Q: What does DFT (PBEsol) give for Si2CSn (Fmm2)?
A: The volume per atom is 18.5 Å^3/atom.